According to DFT-PBE, an isolated sheet of S2Sc6Se3Te4 (remark: doubtful) has an electron affinity (EA) of 4.80 eV. According to hybrid DFT (HSE06), a (111)-oriented surface of diamond (C) (4.1-Å-thick slab passivated with hydrogen) has an electron affinity (EA) of 0.93 eV.